| formula | space group | case | functional | remark | result |
|---|---|---|---|---|---|
| Sr₂Ni₄SnSb₃ | #115 | neutral vacancy on the Ni sublattice (site 2 of 3), 30 atoms/cell | N12 | - | density of states within about 0.4 eV of the Fermi energy 0.591 states/eV per atom |
| Ba₂Ti₃Se₈ (110) | #12 | 13.2 Å thick film | DFT-r2SCAN | - | γ_surf 0.25 J/m² |
| GdSi | #62 | - | PBEsol+U | - | density of states within about 0.2 eV of the Fermi energy 0.608 states/eV per atom; spin polarisation of the electronic states near the Fermi level -18.59 %; maximum atom-resolved spin moment 6.969 μ_B |
| Sb₂SnTe₅ | #1 | - | MS-B86bl | doubtful | reciprocal of the direction-averaged inverse hole effective mass 0.600 m0 |